θ-MnN, Ni_Mn center, substitution level 1/16 by DFT (PBEsol) => substitutional energy 1.60 eV
Zn₅Pd₆Fe (space group C2/m), (100) facet, d_slab = 13.0 Å by DFT (PBEsol) => magnetization M 0.29 μB per atom
spinel Sc₂MgSe₄ (space group Fd-3m) by mBJ => hole conductivity effective mass (directional harmonic mean) 0.557 m_e
AlHg₂AgSe₄ (space group I-42m), (100) facet, d_slab = 15.0 Å by PET-OMat-S (machine-learned potential) => specific surface energy 0.23 J/m2
Ti₂WZr₂C₅ (space group R3m) by DFT (PBEsol) => near-Fermi-level density of states (DOS, window half-width ≈ 0.4 eV) 0.264 states/eV per atom
Ag₃CuRbFr₃ (space group Fmmm) by DFT (PBEsol) => Hill-averaged shear modulus GH 6.06 GPa, modulus of elasticity (Hill average) 15.23 GPa, Γ-point frequency of the computational cell's topmost phonon branch 75.61 cm⁻¹, energy relative to the composition-weighted average of Fr₃RbAg₄ and Fr₃RbCu₄ in their Pmmm forms 2.530 meV per atom, Voigt-Reuss-Hill Poisson ratio ν_VRH 0.257, longitudinal sound speed in the polycrystalline material 1.748 km s⁻¹
Sc₂CF₂ (space group R-3m), 2D form, 3-layer by rev-vdW-DF2 => energy of cleavage 0.22 J/m2
Nb₃Ta₂CN₄ (space group P-6m2), O_N center (next to 3 Nb and 3 Ta), substitution level 1/16 by SevenNet-0 (machine-learned potential) => substitutional energy -0.81 eV
RuTiSr₂O₆ (space group Fm-3m), Ba_Sr center, substitution level 1/8 by r2SCAN+rVV10 (remark: doubtful) => near-Fermi-level density of states (DOS, window half-width ≈ 0.4 eV) 0.229 states/eV per atom
CdAgLaP₂ (space group P3m1) by WC => calculated widest gap in the density of states around EF 0.641 eV, calculated occupied-unoccupied gap 0.641 eV
ordered Cd₀.₅Hg₀.₅Se (space group Cm) by DFT (PBEsol) => Hill-averaged shear modulus GH 14.72 GPa, modulus of elasticity (Hill average) 40.35 GPa, Voigt-Reuss-Hill Poisson ratio ν_VRH 0.370, longitudinal sound speed in the polycrystalline material 3.236 km s⁻¹, transverse elastic wave velocity in the polycrystal 1.468 km s⁻¹, Debye characteristic temperature from elastic data 161.1 K
MgCN₂ (space group R-3m), (11-20) facet, d_slab = 8.2 Å by hybrid DFT (HSE06) => VBM depth below vacuum 6.04 eV